compound	space group	case	functional	remark	result
BiNbMg₁₄	P-6m2	neutral Mg monovacancy (next to 12 Mg), vs. pure elements, 48 atoms/cell	r²SCAN+SOC	doubtful: it includes the strain energy of another functional's geometry	formation enthalpy 0.7 eV
Ag3PTe4	Pmn21	(110) surface, 11.3 Å film	GGA-PBEsol	-	electron affinity (EA) 4.3 eV
GaInZn₂Sr	Imm2	-	MS-PBEl	doubtful: it includes the strain energy of another functional's geometry	formation energy from the elements -0.3 eV per atom
SnPb₄S₄Se	C2/m	neutral H interstitial defect, supercell of 30 atoms	HSE06	-	computed width of the largest electronic gap close to E_F 0.529 eV; computed electronic gap between occupied and empty levels 0.000 eV
ordered Sc₀.₅In₀.₂₅Al₀.₂₅N(110) slab	P4mm	film thickness 11.1 Å	rev-vdW-DF2	doubtful: it includes the strain energy of another functional's geometry	surface energy γ 1.1 J m⁻²
Sn4Cd5PbSe2Te8	Amm2	-	GGA-PBEsol	-	cell volume per atom 28 Å³ per atom
ordered Mg₀.₅Zn₀.₅HfPt₂(10-10) slab	R-3m	film thickness 5.2 Å	r²SCAN	-	surface energy γ 1.4 J m⁻²
Co₂Sc₃Si₄(010) slab	C2/m	film thickness 7.8 Å	r²SCAN	-	surface energy γ 2.0 J m⁻²
Na2InBiI6	R3	-	r²SCAN+D3(BJ)	-	computed width of the largest electronic gap close to E_F 1.752 eV; computed electronic gap between occupied and empty levels 1.752 eV
In₃NiRh₂Mg₃(10-10) slab	P-62m	film thickness 13.1 Å	r²SCAN+rVV10	doubtful	average DOS within approximately ±0.2 eV of the Fermi level 0.459 states/eV per atom
ZnO₂	Pa-3	Fe incorporated on the Zn sublattice, doped with 25% iron	LDA+U	-	M_tot per cell 0.003 μ_B; maximum local spin moment 2.494 μ_B
AlNaI₄(100) slab	I-4	film thickness 17.8 Å	r²SCAN	-	electron affinity (EA) 2.4 eV
ordered Ga₀.₇₅Al₀.₂₅Sb	Amm2	Sn incorporated on the Sb sublattice (next to 4 Ga), substituted fraction x = 1/16	GGA-PBEsol	-	computed electronic gap between occupied and empty levels 0.000 eV
BaRuIrGe2	I-4m2	neutral Ge vacancy, 25-atom cell	GGA-PBEsol	-	average DOS within approximately ±0.4 eV of the Fermi level 0.509 states/eV per atom
ZrAgKF₆	P312	neutral Ag self-interstitial, supercell of 27 atoms	DD-RSH-CAM	-	computed width of the largest electronic gap close to E_F 4.652 eV; computed electronic gap between occupied and empty levels 3.451 eV; M_tot per cell 1 μ_B; maximum local spin moment 0.147 μ_B
Bi₃Te₂Se₂(110) slab	C2/m	film thickness 12.5 Å	r²SCAN	-	surface energy γ 0.3 J m⁻²
ScTiCu4Al2	P4/mmm	neutral Sc-on-Cu antisite, 32-atom cell, from the pure elements	r²SCAN	-	formation enthalpy 2.0 eV
RbCaCl3	P4/mbm	(101) surface, 4.4 Å film	GGA-PBEsol	-	surface energy γ 0.2 J m⁻²
In3Ga2Al3As8	Cm	-	LDA	-	computed electronic gap between occupied and empty levels 0.061 eV
Ca2MgO3	Immm	(010) surface, 11.6 Å film	MS-PBEl	-	electron affinity (EA) 0.9 eV
BiY₂O₂	I4/mmm	-	AM05	-	average DOS within approximately ±0.4 eV of the Fermi level 0.126 states/eV per atom
Y₂CN₂O₂(11-20) slab	P-3m1	film thickness 9.2 Å	HSE12	-	VBM depth below vacuum 5.5 eV
Ag₂Au₈Cr(001) slab	P-1	film thickness 22.7 Å	GGA-PBEsol	not the ground state	computed energy gap 0.0 eV
ordered Ta₀.₅Nb₁.₅TiPt	C2	-	r²SCAN	-	mass per unit volume 11.70 g/cm^3; nearest-neighbor distance averaged over all atoms 2.623 Å; a-axis length 7.225 Å; unit cell dimension b 7.204 Å; c-axis lattice parameter 5.157 Å; angle β between the conventional lattice vectors a and c 90.04 °